Simulation summary

- wet-etch step in which HF2⁻(aq) cleaves the Si-Si bond of SiH3-SiH3 (cluster model of Si), 4 added explicit waters, c(etchant) = 1 mol/L, along the associative path: ωB97M-V/SMD//B3LYP-D4 (remark: this method missed its lab check) Gibbs free energy of activation ΔG‡ at 25 °C for the greatest climb from the reactants or any previously reached minimum 97.0 kJ mol⁻¹, log10 of the Eyring rate constant per bond (s⁻¹) at 25 °C and 1 M etchant -4.2, log10 k_Eyring (second order, per bond, k in L mol⁻¹ s⁻¹, dilute limit, 25 °C) -4.2
- gaseous InMe2(OCH2CF3), name: dimethyl(2,2,2-trifluoroethoxo)indium: binary-encounter-Bethe (BEB) theory on G0W0 levels//ωB97X-D3(BJ) (remark: not checked against measurements) total electron-impact ionization cross section at 10 eV 0.0250 Å², total electron-impact ionization cross section at 12 eV 0.574 Å², total electron-impact ionization cross section at 15 eV 1.83 Å², total electron-impact ionization cross section at 20 eV 5.39 Å², total electron-impact ionization cross section at 30 eV 11.4 Å², total electron-impact ionization cross section at 50 eV 17.4 Å²
- monoclinic HfO2, complex formed by a Ta-for-Hf substitution and a Sc-for-Hf substitution, charge -1, spin 1/2, about C1 symmetry, nucleus: Sc with 7 O at 2.06 to 2.34 Å, part of the defect, 3.25 Å from the atom with the most spin: HSE06 hybrid DFT (remark: not checked against measurements) nuclear quadrupole coupling constant of ⁴⁵Sc -8.39 MHz, EFG asymmetry parameter η 0.74
- YAl3N4 in Cm, Ba on Al's site, an ordered alloy, on the 2a site with 4 N neighbours at a mean 1.96 Å: DD-RSH-CAM (remark: a further charge may be stable; this method missed its lab check) lowest stable charge state q -1 e
- tetragonal RuO2 (ruthenium oxide) in P42/mnm, C trapped at a vacancy of Ru, C neighboring 3 O, incl. Ru vacancy formation, μ_C from CH4 with H2 as product, μ_Ru from pure Ru: PBEsol on rescaled r2SCAN geometries (remark: not checked against measurements; run without spin, though r2SCAN would give the crystal moments) solution energy without ZPE correction 3.30 eV, energy of solution corrected for zero-point vibrations using r2SCAN frequencies 2.83 eV
- GaN(0001) with 75 % F coverage relative to top-layer Ga, etch step *GaF2 + HF(g) → *GaF2-F + H (on 1 N) (HF splitting its H-F bond), A = 1.05 nm² per surface cell: r2SCAN+rVV10 (remark: the polar slab has an unscreened field) zero-point energy contribution to the activation energy from the adsorbed state -0.07 eV, ΔZPE of the transition state relative to the separated reactants -0.01 eV, ZPE correction to the adsorption energy before reaction 0.06 eV
- diamond cubic Si in Fd-3m, B on Si's site next to Ga on Si's site, net spin 1 μB at charge -1 and 0 μB at charge -2: DD-r2SCAN (remark: the pair isn't bound at some charges; the carrier changes its orbital on the way; from an extrapolated curve; such barriers missed their lab check, and real ones can be far lower) height of the crossing point above the initial-state minimum in the configuration coordinate diagram, electron capture at q = -1 0.21 eV, electron capture barrier from Marcus theory (initial charge state -1) 0.48 eV, non-radiative hole-capture barrier by Marcus theory, starting from charge state -2 0.12 eV
- clean Si(001)-2×1, strained by −3.0% in its plane, neutral Bi atom on Si's site, 2.22 nm² cell: rev-vdW-DF2//r2SCAN+rVV10 (remark: r2SCAN+rVV10 missed its lab check; may include the trapping of the dopant's carrier) segregation energy from layer 9 to layer 6, negative if favorable -0.12 eV
- tetragonal ordered Mg0.5Zn0.5Se in P-4m2, N at an interstitial site, ordered phase of the alloy: DD-RSH-CAM nearest-neighbour N–Se distance, charge state +2 1.69 Å, nearest-neighbour N–Se distance, charge state +1 1.71 Å, nearest-neighbour N–Se distance, charge state 0 1.81 Å, nearest-neighbour N–Zn distance, charge state -1 1.93 Å
- cubic CuBe intermetallic in Pm-3m, under uniaxial tension along [111], all other stress components relaxed: r2SCAN meta-GGA (remark: past the first instability in r2SCAN) transverse strain along [1-10] at 12.5% tensile strain -2.1 %, transverse strain along [1-10] at 15% tensile strain -2.5 %, transverse strain along [1-10] at 17.5% tensile strain -3.1 %, transverse strain along [1-10] at 20% tensile strain -3.5 %, transverse strain along [1-10] at 22.5% tensile strain -4.0 %, transverse strain along [1-10] at 25% tensile strain -4.5 %
- pristine CoSi2(111) terminated by a complete Si–Co–Si triple layer, surface Si atom (bonded to 3 Co and Si, and to Cl and Mo of the adsorbate; 0.1 Å above the adsorbate-free surface's top heavy atom) beside reacted MoOCl4 (split into Cl2MoO (on Co and Si), Cl (on Si) and Cl (on Co and Si)), adsorption density 0.91 nm⁻²: r2SCAN on r2SCAN+rVV10 geometries (remark: other products may be lower) Q_Bader of Si (ground state) 0.83 e, atoms-in-molecules (AIM) charge on Si with the core vacancy present and its charge counted -0.04 e
- interstitial H in amorphous In-Sn-Zn oxide (In:Sn:Zn = 4:1:1), mean over O sites bonded to 2 In + 1 Zn: r2SCAN meta-GGA (remark: a learned potential made the glass; not checked against measurements) relative site energy versus the average O site (q = +1) -0.50 eV